Ca2MgPt4Ga3 (P-4m2, #115) was studied in DFT (r2SCAN), where its Fermi-level density of states equals 0.35 per eV per atom.
Within DFT (r2SCAN), Sc2IrCuIn4 (Amm2, #38) is found to have a ρλ along the worst axis of 33.5 ×10⁻¹⁶ Ω m².